DFT results

polar orthorhombic (space group No. 29) ZrO₂ with Mg on 3.12% of cation sites, compensating V_O on 1.56% and uncompensated V_O on 3.12% of O sites, stress-free, one quasi-random Zr31MgO61 cell, single domain, axis 1 the long one and 3 along the polarization as counted from fluorite; DFT-PBEsol (remark: not checked against measurements); elastic constant C11 327 GPa; elastic constant C22 354 GPa; elastic constant C33 346 GPa; elastic constant C23 121 GPa; elastic constant C13 107 GPa; elastic constant C12 133 GPa
adsorbed Pt monomer at a type-B step (triangular microfacet) on Ag(111); DFT-PBEsol (remark: the adatom is metastable, as it's lower once it enters or rearranges the surface); energy at the step's foot relative to the terrace -1.008 eV